First-principles data

DFT (PBEsol) run on InI (indium monoiodide) in Cmcm (remark: doubtful) finished: εs = 41 [experiment: static permittivity = 26 (orthorhombic, 298 K)]